Simulation summary

- Co2NiSi3P6 [C2], at 4 GPa: r2SCAN meta-GGA softest optical mode frequency at q = 0 (negative if unstable) 52.09 cm-1
- gadolinium scandate (GdScO3) [Pnma], +3% uniaxial strain along [100], other dimensions held: rigid-ion Morse (force field) softest optical mode frequency at q = 0 (negative if unstable) 62.34 cm-1
- MgHfRuPt [F-43m]: HSE06 hybrid DFT softest optical mode frequency at q = 0 (negative if unstable) 154.7 cm-1
- BaW2O6 [C2/m]: HISS+SOC softest optical mode frequency at q = 0 (negative if unstable) 85.24 cm-1
- Cd2SnO4 [C2/m]: r2SCAN meta-GGA softest optical mode frequency at q = 0 (negative if unstable) 75.17 cm-1
- WPd3 [I4/mmm], -1% uniaxial strain along [110]: PET-OMAD-S (machine-learned potential) softest optical mode frequency at q = 0 (negative if unstable) 129.9 cm-1
- C11b Cr2Al [I4/mmm]: PET-OMat-S (machine-learned potential) softest optical mode frequency at q = 0 (negative if unstable) 222.2 cm-1
- manganese aluminum (MnAl) [Pm-3m], +2% biaxial strain in the (111) plane, other dimensions held: DFT (PBEsol) softest optical mode frequency at q = 0 (negative if unstable) 317.0 cm-1
- CdHg3Te4 [I-42m]: BEEF-vdW softest optical mode frequency at q = 0 (negative if unstable) 14.74 cm-1
- InGa2BSb3P [Cm], +1% biaxial strain in the (010) plane: DFT (PBEsol) softest optical mode frequency at q = 0 (negative if unstable) 33.01 cm-1
- BaMgZnGa2 [I-4m2], +1% uniaxial strain along [110]: DFT (PBEsol) softest optical mode frequency at q = 0 (negative if unstable) 81.96 cm-1
- SrPb2Bi [P4/mmm], +0.8% biaxial strain in the (110) plane: PET-OMat-S (machine-learned potential) softest optical mode frequency at q = 0 (negative if unstable) 22.32 cm-1